First-principles data

tetragonal PbTiO3 with F replacing O at the 180° domain wall on (100) (epitaxially strained to SrTiO3 (a and b fixed), charge state q = +1, defect at fractional coordinates (0.5, 0.5, 0) of the non-polar parent cell, one defect per 65 Å² of wall, planar wall motion) was studied in PBEsol on r²SCAN+rVV10 geometries (remark: not checked against measurements; uncorrected for its images' field, which can attract the wall), where its energy barrier for the domain wall to step through the defect in the easier direction equals 0.162 eV, its domain-wall step barrier through the defect, harder direction equals 0.163 eV, its largest overall uphill energy for the domain wall to get past the defect, easier of the two directions equals 0.458 eV and its largest overall uphill energy for the domain wall to get past the defect, harder of the two directions equals 0.458 eV.

Within LAK on r²SCAN geometries, an In atom (bonded to 5 O; to 6 O without the defect; 2.41 Å from the defect) at an O vacancy (charge +2; the missing O was bonded to 2 In and 1 Zn; nearest metals In at 2.2 Å, Zn at 2.4 Å, In at 2.4 Å, In at 3.1 Å and Zn at 3.2 Å) in amorphous indium gallium zinc oxide with an atomic ratio of In:Ga:Zn = 2:1:1 (remark: such values missed their lab check, which had only other elements; a learned potential made the glass) is found to have a ¹¹⁵In nuclear quadrupole coupling constant (C_Q) of -158 MHz.